Crystal	Functional	Work per unit area to separate the interface into two free surfaces [J/m^2]	Minimum interfacial distance [Å]	Potential step due to the interface dipole [eV]
hexagonal GaN(10-10)/AgAlO<sub>2</sub>(11-20)	r2SCAN+rVV10	2.23	1.88	0.895